Computed values

Crystal  Space group  Case  Theory  Remark  Result
Rb2S2  P-62m  S vacancy, site 2e at 0 0 0.32, in the growth that favours it most  r2SCAN+rVV10 with HSE06 band edges  -  E_form (EF at midgap) 0.13 eV
Ba₂Ca(HPO₄)₂(H₂PO₄)₂  P2₁/c, monoclinic  (010) facet, terminated by H over O, O, PO and H, from the bulk band edges  HSE06 hybrid DFT  -  VBM depth below vacuum 8.2 eV
WS2  P-6m2  S on W's site, site 2h at 1/3 2/3 0.32, in the growth that favours it most  r2SCAN+rVV10 with HSE06 band edges  further charges may be stable  E_form at the VBM (q = 0) 3.48 eV; E_form at the VBM (q = -1) 4.40 eV; E_form at the VBM (q = -2) 5.71 eV
monoclinic ZrO₂  P2₁/c, monoclinic  calcium-yttrium pair (Ca_Zr–Y_Zr)  PBE0  the host may rearrange around Ca_Zr–Y_Zr(-1); the host may rearrange around Ca_Zr(0)  binding energy for Ca_Zr⁰ + Y_Zr¹⁻ -> (Ca_Zr–Y_Zr)¹⁻ (> 0 is attractive) 0.41 eV